Simulation summary

Calculations on Fe2Ge2N6Ra3Ti2Zr [P4/nmm, #129] with DFT-r2SCAN yield an average volume per atom of 17 A^3/atom. Calculations on the (221) surface of ZrTc [Pm-3m] with DFT-r2SCAN yield a surface energy per unit area of 2.5 J/m². With r2SCAN+U, we obtain for Na2Mn3O4 [P-3m1] an average volume per atom of 13 A^3/atom. Calculations on CaScAlSiO6 [P21/c] with diffusion Monte Carlo on cohesion (with LDA's fixed nodes) yield a diffusion Monte Carlo cohesive energy of 6.56 eV per atom.